crystal  case  method  remark  out-of-plane electronic polarizability per area over ε0 (slope of the potential step against the field) [Å]
R-type (parallel) bilayer InSe with the stacking sequence AbbA BccB  sites lettered from the bottom, anions in capitals, in an applied vertical field D/ε0, positive upward, atoms held fixed  rev-vdW-DF2  not checked against measurements  14.84